Calculated properties

optB88-vdW gives TiTaNbMo6 (Fmm2) (remark: doubtful: it includes the strain energy of another functional's geometry) a formation energy of -0.08 eV/atom.

DFT-r2SCAN predicts that the (11-20) facet of strontium platinum oxide SrPtO3 (R-3) (8.3 Å thick) has an ionization energy of 4.70 eV.

DFT-HSE06 predicts that SnSi4C2Ge3 (Cm) has a density of states within about 0.4 eV of the Fermi level of 0.114 states/eV per atom.

TM predicts that Sn substituting for Nb in NbS (P-3m1) (1 in 18) (remark: doubtful: it includes the strain energy of another functional's geometry) has a substitution energy of 3.23 eV.